Q: What does r2SCAN+DMFT at 600 K with a fixed double counting, paramagnetic give for V4MnNi10 [Immm, #71] (double counting: fixed, bands: r2scan, kelvin: 600)?
A: The lasting local moment by DMFT is 2.20 μB and the instantaneous local moment by DMFT is 2.85 μB.